crystal & space group & case & theory & remark & maximum zone-center phonon frequency (no LO-TO splitting) [1/cm] \\
\hline
MgIn2SnAs4 & I-42m & +1% biaxial strain in the (001) plane & CHGNet 0.3.0 (machine-learned potential) & without LO-TO splitting & 207 \\
antiperovskite Co$_4$N & - & +1.6% biaxial strain in the (001) plane & GGA-PBEsol & without LO-TO splitting & 710 \\
tetragonal Pd$_4$Se & P$\bar{4}$2$_1$c & +2.4% uniaxial strain along [001] & r²SCAN & without LO-TO splitting & 219 \\
rhombohedral Sn$_2$Cd$_3$SSe$_4$ & R3m & - & r²SCAN & without LO-TO splitting & 214 \\
cubic MgCu$_2$In & Fm$\bar{3}$m & - & GGA-PBEsol & without LO-TO splitting & 251 \\
tetragonal Cu$_2$SiO$_4$ & I$\bar{4}$2d & +0.8% biaxial strain in the (001) plane & GGA-PBEsol & doubtful; without LO-TO splitting & 846 \\
rhombohedral ScIn$_3$AlN$_5$ & R3m & +3% uniaxial strain along [1-100], other dimensions held & r²SCAN & without LO-TO splitting & 726 \\
cubic AgSnSb & F$\bar{4}$3m & +0.75% uniaxial strain along [001] & PBEsol+D3(BJ) & without LO-TO splitting & 124 \\
trigonal Mo$_4$W$_5$ & P$\bar{3}$m1 & +4.5% shear strain between [1-100] and [0001] & r²SCAN & without LO-TO splitting & 266 \\
tetragonal PdPtNi$_2$GeSi & P4mm & -2.4% uniaxial strain along [110], other dimensions held & GGA-PBEsol & without LO-TO splitting & 428 \\
Sn2P2Te5 & P-3m1 & - & r2SCAN+rVV10 & without LO-TO splitting & 251 \\
SrMn2As2 & P-3m1 & on the lattice of SrMn2P2 & HISS & doubtful: it relaxed to a cell whose proportions differ from the given one's by over 8%; without LO-TO splitting & 231 \\